First-principles data

crystal	theory	remark	result
ZnCdSe (Zn content 56.25%)–Zn0.8125Cd0.125Mg0.0625S0.1875Se0.8125 heterointerface on Zn0.75Cd0.25Se(001)	HSE06+SOC	-	CBO (Zn0.8125Cd0.125Mg0.0625S0.1875Se0.8125 − Zn0.5625Cd0.4375Se) 0.319 eV; VBO (Zn0.5625Cd0.4375Se − Zn0.8125Cd0.125Mg0.0625S0.1875Se0.8125) 0.123 eV; theoretical energy gap of Zn0.5625Cd0.4375Se 1.79 eV; theoretical energy gap of Zn0.8125Cd0.125Mg0.0625S0.1875Se0.8125 2.23 eV
β-(In0.25Ga0.75)2O3–β-Al0.75In0.5Ga0.75O3 heterointerface on β-In0.25Ga1.75O3(010)	a dielectric-dependent hybrid+SOC	-	CBO (β-Al0.75In0.5Ga0.75O3 − β-(In0.25Ga0.75)2O3) 0.476 eV; theoretical energy gap of β-(In0.25Ga0.75)2O3 4.45 eV; theoretical energy gap of β-Al0.75In0.5Ga0.75O3 4.94 eV
ZnCdSe (Zn content 6.25%)–Hg0.25Cd0.25Mg0.5Se heterointerface on Zn0.125Cd0.875Se(001)	HSE06+SOC	-	CBO (Hg0.25Cd0.25Mg0.5Se − Zn0.0625Cd0.9375Se) 0.175 eV; VBO (Zn0.0625Cd0.9375Se − Hg0.25Cd0.25Mg0.5Se) 0.206 eV; theoretical energy gap of Zn0.0625Cd0.9375Se 1.41 eV; theoretical energy gap of Hg0.25Cd0.25Mg0.5Se 1.79 eV
InAs/InP0.625Sb0.375 on InAs(001)	HSE06+SOC	-	CBO (InP0.625Sb0.375 − InAs) 0.445 eV; VBO (InAs − InP0.625Sb0.375) -0.214 eV; theoretical energy gap of InAs 0.300 eV; theoretical energy gap of InP0.625Sb0.375 0.531 eV
β-Ga2O3/β-In0.25Ga1.75O3 on β-Al0.5Ga1.5O3(010)	a dielectric-dependent hybrid+SOC	-	CBO (β-In0.25Ga1.75O3 − β-Ga2O3) -0.259 eV; theoretical energy gap of β-Ga2O3 5.16 eV; theoretical energy gap of β-In0.25Ga1.75O3 4.89 eV
InGaAs (In content 25%)–ZnSe heterointerface on Ge(110)	HSE06+SOC	this method failed a lab check: barrier for electrons	CBO (ZnSe − In0.25Ga0.75As) 0.246 eV
Si0.875Ge0.125/Si0.1875Ge0.8125 on Si(001)	HSE06+SOC	-	CBO (Si0.1875Ge0.8125 − Si0.875Ge0.125) 0.267 eV; VBO (Si0.875Ge0.125 − Si0.1875Ge0.8125) -0.718 eV; theoretical energy gap of Si0.875Ge0.125 1.02 eV; theoretical energy gap of Si0.1875Ge0.8125 0.571 eV
In0.5625Al0.4375As0.4375Sb0.5625–AlGaSb (Al content 6.25%) heterointerface on GaSb(001)	HSE06+SOC	-	CBO (Al0.0625Ga0.9375Sb − In0.5625Al0.4375As0.4375Sb0.5625) 0.106 eV; VBO (In0.5625Al0.4375As0.4375Sb0.5625 − Al0.0625Ga0.9375Sb) -0.340 eV; theoretical energy gap of In0.5625Al0.4375As0.4375Sb0.5625 0.874 eV; theoretical energy gap of Al0.0625Ga0.9375Sb 0.640 eV
SrHfO3–LaScO3 heterointerface on KNbO3(001)	a dielectric-dependent hybrid+SOC	this method failed a lab check: barrier for electrons	CBO (LaScO3 − SrHfO3) 0.419 eV
Sr0.5Ca0.5ZrO3–KNbO3 heterointerface on KNbO3(001)	a dielectric-dependent hybrid+SOC	this method failed a lab check: barrier for electrons	CBO (KNbO3 − Sr0.5Ca0.5ZrO3) -2.57 eV
In0.1875Al0.125Ga0.6875As–AlGaAs (Al content 87.5%) heterointerface on GaAs(001)	HSE06+SOC	-	CBO (Al0.875Ga0.125As − In0.1875Al0.125Ga0.6875As) 0.221 eV; VBO (In0.1875Al0.125Ga0.6875As − Al0.875Ga0.125As) 0.515 eV; theoretical energy gap of In0.1875Al0.125Ga0.6875As 1.23 eV; theoretical energy gap of Al0.875Ga0.125As 1.96 eV
KNbO3–La0.5Y0.5ScO3 heterointerface on KNbO3(001)	a dielectric-dependent hybrid+SOC	this method failed a lab check: barrier for electrons	CBO (La0.5Y0.5ScO3 − KNbO3) 3.23 eV
SrTiO3/KNbO3 on KNbO3(001)	a dielectric-dependent hybrid+SOC	this method failed a lab check: barrier for electrons	CBO (KNbO3 − SrTiO3) -0.635 eV
AgNbO3–PbHf0.75Ge0.25O3 heterointerface on PbHf0.75Ge0.25O3(001)	a dielectric-dependent hybrid+SOC	this method failed a lab check: barrier for electrons	CBO (PbHf0.75Ge0.25O3 − AgNbO3) 0.948 eV
KTaO3/YScO3 on KTaO3(001)	a dielectric-dependent hybrid+SOC	this method failed a lab check: barrier for electrons	CBO (YScO3 − KTaO3) 2.80 eV
InGaAs (In content 6.25%)–In0.3125Ga0.6875As0.9375P0.0625 heterointerface on In0.4375Ga0.5625P(001)	HSE06+SOC	-	CBO (In0.3125Ga0.6875As0.9375P0.0625 − In0.0625Ga0.9375As) -0.179 eV; VBO (In0.0625Ga0.9375As − In0.3125Ga0.6875As0.9375P0.0625) -0.0718 eV; theoretical energy gap of In0.0625Ga0.9375As 1.21 eV; theoretical energy gap of In0.3125Ga0.6875As0.9375P0.0625 0.956 eV